Task: estimate the r²SCAN and r²SCAN+rVV10 result for C4H9NaO7 (space group P-1, #2).
Answer: highest polar longitudinal optical phonon frequency 3663 cm⁻¹

Q: What does r2SCAN give for RbBe2P3O10 (space group C2/c, #15)?
A: The highest polar longitudinal optical phonon frequency is 1307 cm⁻¹.